Relaxed structures from a DFT study of randomly placed interstitial O atoms in TiSi2 (Cmcm); 12.1 per 100 lattice sites, begun on the site that a later DFT search found

They can include metastable forms, forms that only their symmetry keeps from distorting, and reference structures, such as a clean host or a free molecule. Many lattices were held, and may come from another functional. Learned potentials proposed many of the starting structures, and made any amorphous part.

A periodic cell (24 O, 132 Si and 66 Ti atoms), relaxed in PBEsol with the lattice free:
222
Lattice="10.6859 0.0107 7.4478 -3.5783 -13.7588 3.7279 8.8864 -6.8568 -11.1541" pbc="T T T"
Ti 8.885 -8.263 -10.152
Si 10.69 -7.765 -8.431
Ti 7.075 -12.318 -8.28
Si 8.878 -10.299 -8.302
Si 7.119 -7.645 -8.313
Si 5.4 -17.167 -6.554
Ti 8.874 -8.32 -6.569
Si 10.637 -6.327 -6.611
Si 7.102 -19.871 -6.492
Si 8.883 -12.928 -6.501
Si 10.639 -10.354 -6.456
Si 7.04 -10.326 -6.519
Ti 5.262 -8.317 -6.548
Si 7.19 -5.99 -6.537
Si 5.32 -12.967 -6.408
Si 8.9 -17.186 -6.314
Ti 7.11 -15.092 -6.295
Ti 12.525 -8.276 -6.332
Si 3.561 -17.415 -5.022
Ti 5.358 -5.52 -4.858
Ti 5.333 -19.237 -4.796
Ti 8.828 -19.212 -4.765
Ti 14.223 -12.361 -4.764
Si 8.801 -10.296 -4.794
O 16.508 -8.784 -4.755
Si 7.042 -7.734 -4.818
Si 10.747 -17.097 -4.676
Si 12.486 -14.611 -4.652
Ti 7.148 -12.317 -4.671
Ti 10.68 -12.335 -4.721
Si 5.297 -10.321 -4.683
Si 12.509 -10.348 -4.67
Si 10.62 -7.764 -4.706
Si 7.037 -17.141 -4.623
Si 5.317 -14.615 -4.622
Si 8.906 -14.438 -4.579
Ti 3.529 -12.317 -4.647
Si 14.204 -7.434 -4.621
Ti 8.993 -5.603 -4.562
Ti 12.23 -5.645 -4.646
O 3.98 -15.806 -4.499
Si 10.628 -10.065 -3.231
Si 1.887 -17.281 -2.998
Ti 8.751 -8.278 -3.039
Si 8.943 -16.884 -2.886
Si 5.325 -12.962 -2.895
Si 7.137 -10.346 -2.926
Si 14.338 -10.079 -2.867
Ti 5.299 -8.389 -2.905
Si 7.007 -6.336 -2.87
Si 10.635 -19.682 -2.77
O 9.197 -18.585 -2.755
O 4.959 -18.465 -2.755
Si 12.516 -17.168 -2.811
Ti 7.101 -15.167 -2.783
Ti 14.275 -15.16 -2.789
Ti 10.698 -15.125 -2.818
Si 12.467 -13.151 -2.769
Si 15.991 -12.906 -2.759
Si 8.906 -12.81 -2.778
Si 3.477 -10.376 -2.772
Ti 12.474 -8.382 -2.844
Si 17.747 -6.164 -2.826
Si 3.012 -6.034 -2.813
Si 14.274 -5.934 -2.798
O 4.591 -5.323 -2.796
O 12.84 -4.849 -2.809
O 8.813 -4.569 -2.825
O 14.54 -11.782 -2.732
O 10.265 -11.645 -2.657
Si 10.685 -6.423 -2.709
Ti 3.454 -15 -2.624
Si 17.816 -10.324 -2.609
Ti 16.088 -8.307 -2.635
Si 4.954 -3.628 -2.617
Ti 1.739 -8.333 -2.43
Si 5.193 -16.845 -2.175
Si 5.371 -10.574 -1.331
Ti 3.497 -12.376 -1.109
O 9.291 -9.03 -1.09
Ti 8.921 -5.517 -1.067
Ti 12.425 -19.146 -0.973
Si 7.247 -17.079 -0.95
Si 10.795 -16.992 -1.001
Si 8.972 -14.462 -0.984
Ti 7.146 -12.295 -0.979
Si 10.705 -7.981 -0.959
Si 14.224 -7.633 -1.039
Ti 16.04 -5.466 -0.979
Si 14.198 -17.156 -0.927
O 0.227 -15.767 -0.933
Si 12.482 -14.603 -0.892
Si 1.438 -14.446 -0.943
Si 5.412 -14.356 -0.913
Si 15.984 -14.383 -0.892
Si 12.466 -10.296 -0.934
O 2.7 -15.609 -0.78
Si 1.781 -10.341 -0.842
Si 16.023 -10.269 -0.822
O 5.056 -8.997 -0.78
Si 3.629 -7.639 -0.845
Si 7.096 -7.484 -0.837
Ti 12.44 -5.488 -0.827
Si 6.815 -3.579 -0.842
Si 3.181 -17.271 -0.667
Ti 10.776 -12.413 -0.736
Ti 14.22 -12.406 -0.744
Ti 5.263 -5.51 -0.712
Ti 1.774 -5.441 -0.618
Si 3.487 -3.449 -0.639
Si 8.926 -10.589 -0.457
Si 8.873 -3.103 0.292
Si 5.297 -16.685 0.614
Si 9.025 -16.905 0.762
Ti 14.25 -15.177 0.848
O 3.978 -11.593 0.831
Ti 12.483 -8.266 0.761
Si 10.653 -6.304 0.766
Si 12.437 -3.364 0.776
Ti 3.565 -1.301 0.792
Si 12.412 -17.177 0.883
Ti 7.238 -15.131 0.901
Ti 3.671 -14.795 0.875
Si 1.687 -13.029 0.898
Si 8.932 -12.97 0.934
Si 5.337 -12.741 0.894
Si -0.01 -10.342 0.881
Si 14.219 -10.338 0.872
Si 14.273 -6.193 0.861
O 8.527 -4.698 0.94
Ti 10.746 -15.136 0.953
Si 12.489 -12.952 0.99
Si 7.052 -10.28 1.007
Si 10.836 -10.349 1.008
Ti 1.781 -8.279 0.962
Ti 8.88 -8.285 1.005
Si 7.128 -5.944 0.995
Si 1.713 -3.435 1.007
Ti -0.184 -15.244 1.114
Si 3.565 -6.134 1.055
Si -0.01 -6.048 1.115
Si 5.317 -3.504 1.077
Ti 5.35 -8.21 1.186
Si 3.532 -10.022 1.368
Si 14.3 -3.663 2.35
Ti 12.427 -5.399 2.388
O 2.881 -15.676 2.58
Ti 7.123 -12.34 2.597
Si 7.233 -17.117 2.689
Si 1.622 -14.459 2.747
Si 5.401 -14.353 2.743
Si 8.966 -10.292 2.696
Si 10.729 -3.384 2.653
O 7.578 -2.211 2.662
Si 10.73 -17.145 2.794
Si -1.904 -14.56 2.805
Si 8.903 -14.494 2.803
Si 12.467 -14.449 2.797
Ti -0.067 -12.284 2.778
Ti 10.673 -12.326 2.801
Si 7.177 -7.632 2.782
Si 14.2 -7.603 2.805
Si 10.759 -7.504 2.801
Ti 9.012 -5.584 2.785
Ti 1.804 -5.42 2.842
O 3.292 -1.965 2.796
Si 5.256 -0.506 2.78
Si -1.68 -10.452 2.946
Si 12.495 -10.441 2.856
Si 1.684 -10.27 2.89
Si 5.376 -10.254 2.929
O -1.212 -8.785 2.917
O 12.737 -8.687 2.892
Si 3.543 -7.691 2.896
Si 0.112 -7.644 2.876
Ti 5.371 -5.447 2.883
Si 3.541 -3.672 2.95
Ti 3.566 -12.251 2.958
Si 7.255 -3.783 3.355
Ti 10.699 -15.144 4.446
Ti 9.031 -8.341 4.433
Ti 6.949 -1.324 4.514
Ti 3.389 -15.076 4.588
Ti 7.155 -15.145 4.645
Si 1.735 -12.855 4.583
Si 8.889 -12.934 4.627
O 7.437 -11.853 4.594
Si 7.21 -10.122 4.552
Si 11.236 -5.949 4.614
Si 12.482 -3.695 4.637
Ti 10.73 -1.468 4.622
Si 12.371 -12.952 4.687
Si 3.587 -10.287 4.735
Si 10.72 -10.334 4.712
Ti 1.78 -8.268 4.723
Ti 5.39 -8.276 4.697
Si 7.224 -6.228 4.721
Si 3.557 -6.108 4.691
O 9.689 -5.186 4.73
Si 5.329 -3.452 4.717
Si 9.212 -3.5 4.7
Si 5.225 -13.13 4.761
Si 5.359 -14.781 6.487
Si 8.797 -14.353 6.526
Ti 6.995 -12.404 6.539
Ti 3.543 -12.286 6.537
Ti 10.576 -12.309 6.547
Si 8.886 -10.388 6.459
Si 5.41 -10.259 6.53
O 8.598 -8.676 6.502
Si 9.007 -0.832 6.495
Si 7.121 -7.656 6.596
Si 10.704 -7.391 6.616
Si 7.28 -3.615 6.565
Si 10.725 -3.365 6.708
Ti 8.944 -5.409 6.77
Si 5.208 -13.203 8.332
Si 8.839 -12.939 8.44
O 7.442 -11.774 8.439
Ti 8.95 -8.141 8.489
Si 7.204 -10.065 8.702
Ti 7.1 -12.338 10.423
